DFT results

Al2O3 (C2/m, No. 12) / r2SCAN meta-GGA / computed bandgap: 5.52 eV; vs experimental value: band gap = 7.4 eV (θ)